Cu<sub>9</sub>Na<sub>6</sub>O<sub>32</sub>P<sub>8</sub> (space group P-1); DFT-r2SCAN; stiffness matrix element C<sub>11</sub> 136 GPa; stiffness matrix element C<sub>12</sub> 39.5 GPa; stiffness matrix element C<sub>13</sub> 46.0 GPa; stiffness matrix element C<sub>22</sub> 92.7 GPa; stiffness matrix element C<sub>23</sub> 45.0 GPa; stiffness matrix element C<sub>33</sub> 145 GPa
Sc3CuGe3 (space group C2/m); DFT-r2SCAN; stiffness matrix element C<sub>11</sub> 191 GPa; stiffness matrix element C<sub>12</sub> 61.8 GPa; stiffness matrix element C<sub>13</sub> 43.8 GPa; stiffness matrix element C<sub>22</sub> 186 GPa; stiffness matrix element C<sub>23</sub> 71.7 GPa; stiffness matrix element C<sub>33</sub> 193 GPa